Computed values

OH⁻ attack on SiH₃-H in water leading to Si–H cleavage, 3 further explicit waters, etchant at 1 mol/L, associative path; ωB97M-V/SMD//B3LYP-D4 (remark: this method missed its lab check); Gibbs energy ΔG of the post-reactive complex relative to the reactants at infinite separation (25 °C): -68.7 kJ mol⁻¹
ionizing electron collision that splits a free MgH molecule to give H + Mg⁺ + 2e; B2GP-PLYP-D3(BJ)//ωB97X-D3(BJ) (remark: not checked against measurements); thermochemical onset at 0 K: 8.77 eV
reaction of MoO₂Br₂ with HCl to form MoO₂BrCl and HBr in the gas phase; ωB97X-D3(BJ); length of the first reactant's molybdenum–bromine bond undergoing reaction: 2.38 Å; Mayer bond order in reactant 1 of the Mo–Br bond involved in the reaction: 1.03; net charge on the Mo atom in reactant 1 by Hirshfeld partitioning: 0.83 e; d(H–Cl) of the reacting bond in the second reactant: 1.28 Å; H-Cl Mayer BO (reacting bond, reactant 2): 0.99
HN(CH₃)₂ adsorbed on the Hf/N termination of HfN(100); detailed balance with unit sticking on rev-vdW-DF2 (remark: this method missed its lab check on binding energies; the program warned about an electronic state); log₁₀ of the desorption rate coefficient in s⁻¹ at 200 °C: 4.8; log₁₀ of the desorption rate coefficient in s⁻¹ at 300 °C: 6.9; log₁₀ of the desorption rate coefficient in s⁻¹ at 400 °C: 8.3